First-principles data

Calculations on Ga₃Ir₂Sr₂ in #12 with r²SCAN yield an elastic stiffness constant C46 of 5.1 GPa.
Calculations on CrI₄K₂ in #139 with r²SCAN+U+rVV10 yield a formation energy per atom of -1.15 eV atom⁻¹.
Calculations on Fe₂GdGeP in #107 with r²SCAN yield a zz component of the Ge electric-field-gradient tensor in its principal axis system of 9.61 ×10²¹ V/m², an asymmetry parameter of the electric field gradient at Ge of 0.27, a magnitude of C_Q(Ge) of 45.5 MHz, a highest pure quadrupole resonance frequency of germanium of 7.54 MHz, a zz component of the P electric-field-gradient tensor in its principal axis system of 5.39 ×10²¹ V/m² and an asymmetry parameter of the electric field gradient at P of 0.17.
With r²SCAN+rVV10, we obtain for Nb₂Se₄Te₂Ti in #8 an absolute local spin moment on Nb including SOC of 0.52 Bohr magnetons and a total spin magnetic moment with spin-orbit coupling of 1.61 μB per formula unit.
Calculations on CaGe₂MgS₆ in #15 with r²SCAN yield a Ge 4s electron count per atom (filled states) of 1.2, a DOS-weighted average of E − E_VBM over occupied Ge 4s states of -10.43 eV, a Ge 4p electron count per atom (filled states) of 2.1, a S 3p electron count per atom (filled states) of 4.8 and a DOS-weighted average of E − E_VBM over occupied S 3p states of -2.44 eV.
With r²SCAN+U, we obtain for ScMoF6 in Fm-3m a CBM effective mass of 1.80 mₑ.
Calculations on Cu₃Zr₂ in #129 with r²SCAN yield a modulus of elasticity in shear of 49.0 GPa, an elastic modulus (E) of 131 GPa, a Poisson's ratio ν of 0.33, a volumetric mass density of 7.69 g/cc, a hydrostatic bulk modulus of 129 GPa and a universal anisotropy index A^U of 0.59. When Cu3Zr2 (amorphous) is measured, the Young's modulus is 74.5 GPa (293 K).
Calculations on CsCrAs2O7 in P21/c with r²SCAN+U shifted to the HSE06 gap yield an absorption threshold for vertical transitions at α = 1 μm⁻¹ of 4.73 eV, a calculated excess of the optical onset over the energy gap of 0.36 eV, an absorption threshold for vertical transitions at α = 10 μm⁻¹ of 6.04 eV, an absorption coefficient at 589 nm from direct transitions of 0.00 per μm and a theoretical maximum power conversion efficiency of a 0.5 μm thick solar cell from direct absorption of 0.0 %.
Calculations on PPbS₄Tl in #62 with r²SCAN+rVV10 yield a formation energy per atom of -0.55 eV atom⁻¹.
Calculations on CoLa₂NPd in #123 with r²SCAN yield a plasma energy of 3.10 eV, a √⟨v_F²⟩ of 4.61 ×10⁵ m/s, a ρ_0λ product of 24.8 ×10⁻¹⁶ Ω m², a lowest plasma frequency ω_p of 2.89 eV, a maximum Drude plasma frequency of 3.48 eV and a ρλ along the most favorable axis of 20.4 ×10⁻¹⁶ Ω m².
With r²SCAN, we obtain for HfPtSi₂ in #63 an ε_2^inter(3 eV) of 14 and an ε_2^inter(5 eV) of 9.5.
With r²SCAN, we obtain for Ga₄LaRhRu₂ in #166 a La 5d PDOS at E_F (states/eV/La atom) of 1.08, a La 4f PDOS at E_F (states/eV/La atom) of 0.092, a Ru 4d PDOS at E_F (states/eV/Ru atom) of 1.24, a Rh 4d PDOS at E_F (states/eV/Rh atom) of 0.50, a Ga 4s PDOS at E_F (states/eV/Ga atom) of 0.031 and a Ga 4p PDOS at E_F (states/eV/Ga atom) of 0.26.